Calculated properties

Compound & Symmetry & Method & Reflectance at a wavelength of 450 nm [%] & Reflectance at a wavelength of 550 nm [%] & Reflectance at a wavelength of 633 nm [%] & Reflectance at a wavelength of 650 nm [%] \\
\hline
Ba2Pt6InAs & R-3m & DFT-r2SCAN & 51 & 48 & 50 & 51 \\
Ga5MoRu6 & Immm & DFT-r2SCAN & 55 & 53 & 51 & 51 \\
MgCuAl & Imma & DFT-r2SCAN & 72 & 73 & 72 & 72 \\
Se8SrZr4 & R-3m & r2SCAN+rVV10 & 24 & 38 & 30 & 30 \\
Cu5Sb2 & Ibam & DFT-r2SCAN & 63 & 60 & 57 & 57 \\
TaWIr2 & P4/mmm & DFT-r2SCAN & 54 & 53 & 49 & 48 \\
AlInRh2 & P4/mmm & DFT-r2SCAN & 47 & 48 & 51 & 52 \\
Mg4Mn6O15Rb & Im-3m & r2SCAN+U & 16 & 10 & 7 & 7 \\
Ag3Ga2Mg2 & Immm & DFT-r2SCAN & 72 & 71 & 75 & 76 \\
AuP2Pd8 & C2/m & DFT-r2SCAN & 52 & 55 & 57 & 57 \\
Ca2Lu2OSn2 & I4/mmm & DFT-r2SCAN & 44 & 41 & 36 & 36 \\
Hf4C3P & R-3m & DFT-r2SCAN & 41 & 40 & 41 & 43 \\
CaMg2Si2 & I4/mmm & DFT-r2SCAN & 48 & 53 & 49 & 48 \\
IrMgPtTi & I-4m2 & DFT-r2SCAN & 51 & 53 & 53 & 54 \\
Pd3Bi & P63/mmc & DFT-r2SCAN & 58 & 59 & 63 & 64 \\
AgTeSe2 & I4mm & DFT-r2SCAN & 74 & 72 & 72 & 74 \\
Co4Fe3Ge & P4/mmm & DFT-r2SCAN & 53 & 55 & 60 & 59 \\
AuGa2LaMg & Imm2 & DFT-r2SCAN & 56 & 55 & 60 & 60 \\
Ca3LaPt8 & P3m1 & DFT-r2SCAN & 48 & 52 & 56 & 57 \\
ScMnGa & Imma & DFT-r2SCAN & 45 & 47 & 54 & 54 \\
CGaTiV & P-3m1 & DFT-r2SCAN & 50 & 51 & 52 & 52 \\
AuBa2In7 & P-4m2 & DFT-r2SCAN & 60 & 58 & 59 & 60 \\
CuZn8 & I4/mmm & DFT-r2SCAN & 86 & 90 & 91 & 91 \\
Ga2MnNi2 & P-3m1 & DFT-r2SCAN & 44 & 44 & 52 & 52 \\